DFT results

## orthorhombic La6 S4 Sn1 (space group Cmcm, No. 63)
HSE results
theoretical energy gap: 0.00 eV

## monoclinic Al1 Cl6 In1 (space group C2, No. 5)
HSE results
theoretical energy gap: 5.21 eV

## K2Co(SeO3)2 (space group C2/m)
HSE results
theoretical energy gap: 4.86 eV

## monoclinic K2 Np1 O6 Sr2 (space group C2/m, No. 12)
HSE results
theoretical energy gap: 4.33 eV